DFT results

Crystal, Space group, Case, Theory, D(E) averaged from about 0.2 eV below to about 0.2 eV above EF [states/eV per atom]
Pt3Pd2Zn4 (10-10), No. 164, 11.1-Å-thick slab, r2SCAN+rVV10+SOC, 0.367